DFT results

Formula; System; Method; Remark; Adsorption energy, negative when adsorption is favourable [eV]
H2O* on rutile GeO2(110) fluorinated with 5.6 on-top and 5.6 bridging F per nm²; not dissociated, surface concentration 0.93E14 cm-2; RPBE-D3//r2SCAN+rVV10; "not checked against measurements; depends on the slab's thickness"; -0.25